DFT results

At the DFT (r2SCAN) level, cobalt replacing nickel (Co_Ni) in tetragonal TiNiSi4 [P4/mmm] (1-in-4 replacement) shows a ΔE_sub of 0.00 eV. At the DFT (PBE) level, Se substituting for P in Ga3NPAs [P3m1] (1 in 4) shows a ΔE_sub of -0.08 eV. According to MACE-MPA-0 (machine-learned potential), Rb substituting for Cs in hexagonal CsMgCl3 [P63/mmc] (1 in 6) has a ΔE_sub of 0.20 eV. At the DFT (PBEsol) level, bismuth replacing tin (Bi_Sn) in trigonal ordered Sn0.125Ge0.875 [P3m1] (1-in-4 replacement) shows a ΔE_sub of 0.80 eV. According to DFT (LDA), Nb substituting for Ta in Ta2O5 [Cmmm] (1 in 8) (remark: doubtful) has a ΔE_sub of 0.54 eV. According to DFT (LDA), Nb substituting for Ti in ZrTiO4 [C2/m] (1 in 6) (remark: doubtful: it includes the strain energy of another functional's geometry) has a ΔE_sub of 2.38 eV. At the PBEsol+D3 level, magnesium replacing gallium (Mg_Ga) in rhombohedral GaBP2 [R3m] (1-in-7 replacement) (remark: doubtful: it includes the strain energy of another functional's geometry) shows a ΔE_sub of 0.70 eV. According to MACE-MPA-0 (machine-learned potential), germanium replacing gallium (Ge_Ga) in orthorhombic ordered Ga0.5Al0.5N [Pmc21] (1-in-8 replacement) has a ΔE_sub of 0.94 eV. At the DFT (PBEsol) level, Sc substituting for Hf in HfIr3 [Pm-3m] (1 in 8) shows a ΔE_sub of 0.87 eV. At the DFT (LDA) level, oxygen replacing nitrogen (O_N) in InN (indium nitride) (1-in-18 replacement) (remark: doubtful: it includes the strain energy of another functional's geometry) shows a ΔE_sub of -2.19 eV. According to DFT (PBEsol), germanium replacing lead (Ge_Pb) (site 1 of 4) in monoclinic Pb6S5Se [P2/m] (1-in-12 replacement) has a ΔE_sub of 0.77 eV. According to PBEsol+D3, cadmium replacing gallium (Cd_Ga) in cubic ordered Ga0.25In0.75N [P-43m] (1-in-4 replacement) (remark: doubtful: it includes the strain energy of another functional's geometry) has a ΔE_sub of 2.84 eV. According to DFT (r2SCAN), boron replacing carbon (B_C) in hexagonal Nb4C2PS [P-6m2] (+2.4% biaxial strain in the (0001) plane, 1/8 doping) has a ΔE_sub of -0.31 eV. According to DFT (r2SCAN), boron replacing silicon (B_Si) (site 1 of 7) in monoclinic ordered Ge0.125Si0.875 [Pm] (1-in-28 replacement) has a ΔE_sub of 0.79 eV. According to r²SCAN+D3(BJ), boron replacing silicon (B_Si) (site 3 of 5) in monoclinic ordered Si2.5Ge0.5C2 [Cm] (1-in-15 replacement) (remark: doubtful: it includes the strain energy of another functional's geometry) has a ΔE_sub of -0.04 eV. According to DFT (PBEsol), antimony replacing silicon (Sb_Si) (site 2 of 2) in hexagonal ordered Si0.5Ge0.5 [P63mc] (1-in-16 replacement) has a ΔE_sub of 0.80 eV.